DFT results

Crystal, Case, Functional, Remark, Quadrupole coupling C_Q of ¹⁷O [MHz]
amorphous In-Zn oxide (In:Zn = 2:1), "O atom (bonded to 4 In; 2.48 Å from the defect) at an O vacancy holding one H (charge -1; as H on metal; the missing O was bonded to 3 In; nearest metals In at 2.0 Å, In at 2.0 Å, In at 2.2 Å, In at 3.3 Å and In at 3.8 Å)", LAK on r2SCAN geometries, "such values missed their lab check; a learned potential made the glass; the structure isn't a minimum in HSE06; it may ionize in a larger cell; metals trap two of the electrons, and in HSE06 such forms are almost never as stable as charge +1; includes a lasting rearrangement of the glass", 4.44
amorphous In-Ga-Zn-O (In:Ga:Zn = 5:1:3), "O atom (bonded to 2 In, 1 Ga and 1 Zn; 3.52 Å from the defect) at an O vacancy (charge 0; the missing O was bonded to 4 In; nearest metals In at 1.8 Å, In at 2.2 Å, In at 2.3 Å, In at 2.5 Å and In at 3.7 Å)", LAK on r2SCAN geometries, such values missed their lab check; a learned potential made the glass, 2.04